Computed values

We ran r²SCAN on a La–Si defect pair (La<sub>Hf</sub>–Si<sub>Hf</sub>) in HfSiO<sub>4</sub> (space group I4<sub>1</sub>/amd) (q = -1) (remark: such values missed their lab check, which had only other elements) and found that its initial-state Hf 4f core-level shift ΔE<sub>B</sub> with respect to the perfect crystal for the atom at 5.1 Å from the defect centre is -0.74 eV.